When tetragonal PdPt<sub>3</sub>S<sub>4</sub> in P4<sub>2</sub>/m is calculated with HSEsol, the net magnetization is 0.00 μB per atom.
When trigonal LiBe<sub>4</sub>Al<sub>3</sub>N<sub>6</sub> in P-3m1 is calculated with r²SCAN, the volume per atom is 8.2 Å³ per atom.
We ran r²SCAN on orthorhombic CrThS<sub>3</sub> in Pnma and found that its formation enthalpy is -1.75 eV/atom.
We ran r²SCAN on monoclinic Rb<sub>2</sub>GaTa<sub>3</sub>O<sub>10</sub> in Cm and found that its shear modulus of elasticity is 40 GPa and its modulus of elasticity is 102 GPa.
We ran r²SCAN on W2IrB6 in R-3m and found that its bulk modulus B<sub>0</sub> is 317 GPa.
We ran r²SCAN on orthorhombic CrRe<sub>3</sub>B<sub>2</sub> in Fmm2 and found that its net magnetization is 0.12 μB per atom.
When PaMg2 in R-3m is calculated with r²SCAN, the net magnetization is 0.31 μB per atom.
We ran a constant relaxation time in r2SCAN with spin-orbit coupling on RuP3 in P-1 (temperature: 900, doping: 20) and found that its n-type Seebeck coefficient S (CRTA, n = 10²⁰ cm⁻³, T = 900 K) is -303 μV K⁻¹ and its Seebeck coefficient at 900 K and a hole concentration of 10²⁰ cm⁻³ in the constant relaxation time approximation is 373 μV K⁻¹.